spinel MgGa$_{2}$O$_{4}$ (Fd$\bar{3}$m, #227), +2% biaxial strain in the (001) plane, other dimensions held / HSE06@PBE / calculated energy gap 4.33 eV
Pt$_{6}$GeSi$_{2}$ (P$\bar{6}$, #174), +2% uniaxial strain along [0001], other dimensions held / DFT-PBEsol / electronic density of states near the Fermi level (within about 0.2 eV) 0.212 states/eV per atom / strain energy E$_{s}$ 4.124 meV atom⁻¹ / axial stress under uniaxial loading (tensile positive) 4.593 GPa